First-principles data

We ran rev-vdW-DF2 on an ordered monolayer of the carboxylic acid C12H22O2 (R-COOH → RCOO* + H*, R = undec-10-enyl, H* on a surface anion) on bare rutile TiO2(110) (3.49 molecules per nm², 2 per cell) (remark: this kind of calculation missed its lab check; sensitive to the slab's thickness; such tilts were far too large; protons moved, so the layer isn't quite the equation's product) and found that its mean θ_tilt (tail axis to surface normal) is 52.5 degrees.
We ran one-shot HSE06 on r2SCAN+rVV10 orbitals and geometries on a free-standing (010) slab of nonpolar orthorhombic (Pbcn) ZrO2 with 6 cation layers (indexed on a 5.0 × 5.6 × 5.2 Å cell, with 2 H2O taken up on each face per 26 Å² cell) (remark: not checked against measurements; the Pbcn crystal isn't quite a minimum; it may have no barrier to the lower form; sensitive to the arrangement of H; only metastable; the k-mesh can miss a band edge) and found that its VBM depth below the mean vacuum level of the two faces is 7.08 eV, its depth of the conduction band minimum below the vacuum level, averaged over both faces is 0.94 eV and its calculated bandgap (counting any surface states) is 6.14 eV.
We ran DD-RSH-CAM on a Ti dopant on a Cd site in sphalerite-type CdTe (remark: this method missed its lab check on levels) and found that its emission bandwidth at 300 K for electron capture by a center of charge +1 is 0.27 eV.
We ran DFT (PBEsol) on the band of the antisymmetric N-H stretch of hydrogen-bonded NH2 bonded to Si (one mode per cell) at the reacting site after the step N-H* + Hf(NMe2)4 → N-Hf(NMe2)3* + HNMe2 on amorphous Si3N4 surface carrying 4.3 × 10¹⁴ NH2/cm² and 4.3 × 10¹⁴ NH/cm² (1.2 nm² cell) (remark: not checked against measurements; one small patch, and a learned potential made the glass; the product may have lower forms; rough, from few k-points) and found that its in-plane infrared intensity Ix + Iy per cell is 130 km/mol.
We ran DFT (PBEsol) on the band of the symmetric N-C stretch of CH3 bonded to N (one mode per cell) at the reacting site before the step NMe2* → MeN=CH2* + H* (earlier: NMe2 is adsorbed alone) on clean Mo(110) (1.1 nm² cell) (remark: such values missed their lab check in r2SCAN+rVV10) and found that its ω_harm is 913 cm-1.
When one impact of a neutral 25 eV Ar atom on α-quartz SiO2(0001) with 9.7 geminal silanols per nm², after adding 5.6 HF per nm² (incident along the normal, aimed at a point 0.1 Å from the highest Si atom, on a line that passes 0.63 Å from O 3.1 Å above the top and 0.63 Å from H 2.6 Å above the top, slab at 0 K, depths below the host's highest atom, negative above it) is calculated with r2SCAN molecular dynamics (remark: the total energy wasn't well conserved; one trajectory, not a mean), the PE gain (t = 1.2 fs) is 0.00 eV, the PE gain (t = 7.1 fs) is 0.17 eV, the PE gain (t = 13 fs) is 1.68 eV, the PE gain (t = 20.4 fs) is 7.01 eV, the PE gain (t = 30.3 fs) is 5.12 eV and the PE gain (t = 41.2 fs) is 8.28 eV.
When a gain peak (mostly the O-H stretch of OH bonded to Ga and Mo) in the infrared difference spectrum (after less before, reacting groups only, field normal to the surface, 20 cm-1 line width) of the step O-H* + MoO2Cl2 → O-MoO2Cl* + HCl on amorphous InGaZnO4 with 6.9 OH per nm² (1.2 nm² cell) is calculated with r2SCAN+rVV10 (remark: such values missed their lab check in r2SCAN+rVV10; one small patch, and a learned potential made the glass; the product may have lower forms), the ω_harm is 3788 cm-1.
When interstitial H in amorphous Ga-Sn oxide (Ga:Sn = 1:1) is calculated with DFT (r2SCAN) (remark: a learned potential made the glass; not checked against measurements; some of its traps are shallow in r2SCAN, and may ionise in a larger cell), the standard deviation across sites of the energy of a hydroxyl next to two trapped electrons relative to the hydride in charge state -1 is 0.46 eV.
When anatase TiO2 with 1 Mg for Ti and 1 W for Ti in 16 formula units (lowest arrangement found, stress-free, space group Pmm2, the ideal anatase cell's axes a ≤ b, single domain at 0 K and fixed strain) is calculated with DFT (LDA) (remark: the same calculation in r2SCAN+rVV10 missed its lab check), the large-signal εr (E ∥ a, ±1 MV/cm) is 56.1, the electric-field-induced polarisation in the a direction at 1 MV/cm is 4.88 μC/cm² and the dielectric energy density under a field of 1 MV/cm applied along a is 2.41 J/cm³.
We ran r2SCAN+rVV10 on the reaction Hf(CH3)* + 3 F* → Hf vacancy + HfF3(CH3)(g) at a top Hf atom (originally bonded to 6 F) on HfF4(-111) (1.78 nm² cell) (remark: not checked against measurements) and found that its etch product desorption energy is 2.81 eV.
When a vacuum-separated Hf0.5Zr0.5O2 (111) slab containing 6 cation planes and constructed from the non-centrosymmetric orthorhombic structure (space group Pca2_1) (polar axis c, Hf and Zr in alternate planes, with 1 × (OH⁻ added on the positive face and H⁺ added on the negative face), doped with 1 Si for Hf per 45 Å² cell, dopants in the outermost cation layer at the polarization's positive face) is calculated with r2SCAN+rVV10 (remark: not checked against measurements), the average effective coordination number (ECN) of silicon atoms is 4.0, the avg. bond length (Si) is 1.643 Å, the mean net atomic charge of Si from Bader analysis is 3.20 e and the mean change in the vectors of bonds distant from the dopant sites is 0.01 Å.
When Y on Al's site next to Y on Al's site in alpha-Al2O3 [R-3c] (charge -1, spin 1/2, about C1 symmetry, nucleus: Y with 7 O at 2.09 to 3.02 Å, part of the defect, 3.25 Å from the atom with the most spin) is calculated with PBEsol on HSE06 geometries, the atomic spin population (Voronoi partitioning) is 0.223 electrons.
We ran DFT (r2SCAN) on an O atom (bonded to 3 In; 3.18 Å from the defect) at an O vacancy with one H 3.3 Å away (charge -1; as H on metal; the missing O was bonded to 3 In; the metals nearest to the vacant site are In at 1.4 Å, In at 1.9 Å, In at 2.3 Å, In at 3.1 Å and In at 3.8 Å) in glassy In2O3 (remark: such values missed their lab check; a learned potential made the glass; metals trap two of the electrons, and in HSE06 such forms are almost never as stable as charge +1) and found that its nuclear quadrupole coupling constant C_Q of ¹⁷O is 4.50 MHz and its ηQ is 0.46.
We ran r2SCAN+rVV10 on a wurtzite-phase Al0.67Sc0.33N (0001) layer between two grounded Ti-terminated TiN (111) contacts (8 cation planes thick, ordered alloy with zigzag chains of the rarer cation, rock-salt TiN strained to fit the film, abrupt single-domain model, polarized from bottom to top, with one added H atom in the bottom electrode, one per 55 Å², neutral cell, planes counted from the interface that the polarization points away from) (remark: not checked against measurements; the electrode is strained by up to 5.6%) and found that its out-of-plane polar cation–anion displacement in cation layer 7 is 0.53 Å and its out-of-plane polar cation–anion displacement in cation layer 8 is 0.56 Å.
We ran DFT (r2SCAN) on zinc blende ZnO with Ga on 8.33% of the cation sites and compensating vacancies on 4.17% of the cation sites (stress-free, one quasi-random Zn42Ga4O48 cell) (remark: not checked against measurements) and found that its relative energy (wurtzite phase = 0) is 22.1 meV per formula unit.
When intergranular diffusion of Ir along the Σ5 (210)[001] symmetrical tilt boundary in fcc Rh is calculated with DFT (r2SCAN) (remark: this method missed its lab check), the migration barrier of the Ir_Rh–V_Rh complex in the [1-20] direction is 1.37 eV, the Em of the Ir interstitial/interstitialcy along [001] is 1.02 eV and the Em of the Ir interstitial/interstitialcy along [1-20] is 1.32 eV.
When a near-interface O vacancy complexed with 2 H atoms at o-Hf0.5Zr0.5O2(100)/a-SiO2 (1.9 Å into the amorphous SiO2 from interface 1) is calculated with hybrid DFT (HSE06) (remark: one site in one model; the passivant doesn't stay bonded at the defect), the net spin polarization N↑ − N↓ in charge state +2 is 0.00 μ_B.
We ran CCSD(T)//ωB97X-D3(BJ) on the gas-phase dissociation Al(MeCp)Me2 → AlMe2 + MeCp (remark: not checked against measurements) and found that its bond dissociation energy at 0 K is 3.39 eV.
When the complex formed by a B dopant on a Si site and an O vacancy in zircon-type HfSiO4 (charge 0, spin 1/2, about Cs symmetry, nucleus: Hf with 8 O at 2.12 to 2.29 Å, 6.58 Å from the atom with the most spin) is calculated with hybrid DFT (HSE06) (remark: hardly checked against measurements for such a metal; the orbital term is left out, and may be large; the isotropic part lacks core polarization), the isotropic hyperfine coupling constant of ¹⁷⁷Hf is 17.7 MHz and the dipolar ¹⁷⁷Hf hyperfine coupling constant T (A∥ = a_iso + 2T) is 0.61 MHz.
When the complex formed by a C dopant on an O site and a Sr dopant on a Hf site in polar orthorhombic HfO2 [Pca21] (in its lowest form at each charge) is calculated with hybrid DFT (HSE06) (remark: the supercell may bias an open shell's anisotropy; not checked against measurements), the change in defect formation energy at -1.5% volumetric strain under hydrostatic deformation, charge state +1, Fermi level at the VBM is 324 meV, the change in defect formation energy at +1.5% volumetric strain under hydrostatic deformation, charge state +1, Fermi level at the VBM is -329 meV, the formation energy at -2% (001) biaxial strain relative to the unstrained crystal, charge state +1, Fermi level at the valence band maximum is 442 meV, the formation energy at +2% (001) biaxial strain relative to the unstrained crystal, charge state +1, Fermi level at the valence band maximum is -456 meV, the formation energy relative to the unstrained crystal at -1% strain under [100] uniaxial stress, charge +1, Fermi energy at the valence band edge is 117 meV and the formation energy relative to the unstrained crystal at +1% strain under [100] uniaxial stress, charge +1, Fermi energy at the valence band edge is -120 meV.
We ran hybrid DFT (HSE06) on a Fe dopant on a Si site in 4H-SiC [P63mc] (on the hexagonal site of Si, net spin 5 μB at charge -1 and 4 μB at charge -2) (remark: such energies were too low in their lab check) and found that its vertical absorption energy for exciting an electron from the defect at charge -2 to the conduction band is 0.56 eV, its vertical photoluminescence energy for hole capture at charge -2 is 2.58 eV and its vertical photoionization energy for hole emission from charge state -1 is 3.11 eV.
When a Pt dopant on an Al site in ordered Ga0.5Al0.5Sb [P-4m2] (an ordered alloy) is calculated with DD-RSH-CAM (remark: may be too deep), the zero-phonon energy for electron capture at a centre of charge 0 is 0.69 eV, the relaxation energy for electron capture in charge state 0 is 0.15 eV, the mean phonon energy Eph for capture of an electron by the 0 charge state is 15 meV, the Huang–Rhys factor S (lower bound, electron capture, q = 0) is 10.1, the classical energy barrier to non-radiative electron capture by the defect in charge state 0 is 0.50 eV and the emission maximum assuming radiative electron capture by a center of charge 0 is 0.54 eV.
We ran DFT (r2SCAN) on a vanadium dopant on an Al site in ordered In0.25Al0.75P [P-43m] (an ordered alloy) and found that its d_min(V–P), q = +1 is 2.35 Å, its off-centre displacement of the V atom at charge +1 is 0.01 Å, its d_min(V–P), q = 0 is 2.40 Å, its off-centre displacement of the V atom at charge 0 is 0.01 Å, its d_min(V–P), q = -1 is 2.43 Å and its off-centre displacement of the V atom at charge -1 is 0.03 Å.
We ran RPBE at r2SCAN's lattice on the complex formed by a S dopant on a N site and a Ga vacancy in α-GaN (charge +1, C3v symmetry) (remark: the ground state's spin is unsure) and found that its average S–Ga bond length over 3 bonds to the defect S is 2.316 Å.